First-principles data

Within r²SCAN, monoclinic TlInTiF6 in Cm (remark: doubtful) is found to have an electron band mass of 5.14 m0. Within HSE06, the rhombohedral Ta2NbCo9 (0001) surface in R-3m (slab thickness = 12.3 Å) (remark: doubtful) is found to have an E_vac − EF of 5.00 eV. Within HSE06, Sc_i⁰ in tetragonal Sc2Mn2CSi2 in I4/mmm (35-atom supercell) is found to have a mean density of states in a window of roughly ±0.4 eV centred on EF of 0.448 states/eV per atom, a spin polarisation near the Fermi level of 17.11 % and a maximum spin magnetic moment on a single atom of 1.653 μ_B. The (010) surface of Ba2TiS3Se in Immm (4.9 Å film) was studied in PBEsol, where its E_surf equals 0.32 J/m^2. Ag_Cu (site 1 of 4) in zeta-Cu10Sn3 in P6_3/m (1/20 substitution) was studied in r²SCAN, where its mean density of states in a window of roughly ±0.4 eV centred on EF equals 0.214 states/eV per atom. Within HSE06+D3(BJ), a two-dimensional (2D) nanosheet of monoclinic HfSSe in P2_1/m (2L) is found to have an absorptance of the freestanding film at 589 nm of 0.846 % and an absorptance of the freestanding film at 193 nm of 25.79 %. Within LDA, the (010) surface of TiCoAl4 in Amm2 (7.8 Å film) is found to have an E_vac − EF of 4.20 eV. V_In⁰ in monoclinic ordered In0.25Al0.75P in Pc (32-atom supercell) was studied in r²SCAN (remark: doubtful: the cell, or its vacuum, may be too small for this result), where its calculated widest gap in the density of states around EF equals 1.583 eV and its calculated ε(lowest unoccupied) − ε(highest occupied) equals 0.517 eV. Within PBEsol, Mg8Ag6AlGa in I4/mmm is found to have an atomic volume of 18.0 Å³ per atom. Within HSE06, the hexagonal ordered Mg2RhSn0.5Ge0.5 (11-20) surface in P-6m2 (slab thickness = 6.6 Å) is found to have a calculated energy gap of 0.00 eV. Within PBEsol, a neutral Bi-on-Sb antisite in Pt2BiSb in P-6m2 (32-atom cell) is found to have a mean density of states in a window of roughly ±0.4 eV centred on EF of 0.485 states/eV per atom. tetragonal Y3PdZn2 in P4/mmm was studied in HSE06, where its mean density of states in a window of roughly ±0.4 eV centred on EF equals 0.553 states/eV per atom. The (001) surface of BaMgAg in Pnma (13.5 Å film) was studied in r²SCAN, where its E_vac − EF equals 2.22 eV. Ag substituting for Au (site 3 of 4) in Pd3Au8 in C2/m (1 in 24) was studied in r²SCAN, where its length of lattice vector a equals 9.043 Å, its cell parameter along the b axis equals 4.097 Å, its c lattice constant equals 10.29 Å, its avg. dopant–NN distance (12 neighbors) equals 2.865 Å and its change in average atomic volume equals -0.045 %. Within rVV10, trigonal Ca2PbI6 in P-31m is found to have a lowest zone-center optical phonon frequency (negative if imaginary) of 24.17 cm⁻¹. Ga4TeSeS2 in Cm was studied in PET-OMAD-S+D3(BJ) (machine-learned potential), where its incompressibility equals 37 GPa.